2,2,6,6-tetramethyl-3,5-heptanedione (enol) adsorbed on bare TiN(100), undissociated, 0.56 molecules/nm² by rev-vdW-DF2 → shortest bond from adsorbate O to surface Ti 2.02 Å
iPrOH adsorbed on bare Ti(0001), coverage 0.84 per nm², intact by rev-vdW-DF2 (remark: the program warned about an electronic state; at best metastable, as a reacted form is lower in r2SCAN+rVV10) → shortest bond from adsorbate O to surface Ti 2.29 Å
W(CO)6 adsorbed on chlorinated rutile TiO2(110), with 2.6 terminal Cl and 2.6 bridging Cl per nm², coverage 0.87 per nm², intact by r2SCAN+rVV10 → shortest bond from adsorbate O to surface Ti 2.28 Å, largest change in W-C bond length on adsorption -0.047 Å, largest change in C-O bond length on adsorption 0.019 Å
SiMe3(OH) adsorbed on bare C54-TiSi2(001), coverage 0.64 per nm², intact by r2SCAN+rVV10 (remark: the thin slab distorts; the surface is metastable, as it has a lower form) → shortest bond from adsorbate O to surface Ti 2.14 Å, largest change in Si-O bond length on adsorption 0.045 Å, largest change in O-H bond length on adsorption 0.014 Å, largest change in Si-C bond length on adsorption -0.012 Å